Simulation summary

Calculations on the reaction Hacac → acac* + H* (by O-H scission, opening one of the surface's Si-N bonds; Hacac = acetylacetone (enol)) on β-phase Si3N4(0001) covered by 6.0 OH and 6.0 NH per nm² (10 Pa gas pressure, 1.50 nm² cell) with transition-state theory on ωB97M-V//r2SCAN+rVV10 (remark: r2SCAN+rVV10 missed its lab check on sticking probabilities; the slab has a lower form; with estimated vibrations) yield a log10 of the rate constant of the reaction from the adsorbed state in s⁻¹ (250 °C) of -8.2.